DFT results

Compound; System; Functional; Remark; Initial-state Zn 1s core-level binding energy shift relative to the Zn average in the defect-free film [eV]; Zn 1s binding energy shift without final-state effects, relative to the same atom in the absence of the defect [eV]
amorphous InGaZnO4 quenched at 270 K/ps; "Zn atom (neighbours O at 1.91 and 1.96 Å; H at 1.55 Å; nearest metal Zn at 3.03 Å; 1.55 Å from the defect) at interstitial H (charge -1; as H on metal; nearest metals Zn at 1.6 Å, Ga at 2.4 Å, Ga at 2.6 Å, Zn at 3.3 Å and Zn at 3.4 Å)"; r²SCAN; "not checked against measurements; a learned potential made the glass; usually not the lowest form at this charge; includes a lasting rearrangement of the glass; without the cell's charged background, about 0.2 eV higher per unit of positive charge; with the core hole its sign may differ"; 0.73; 0.83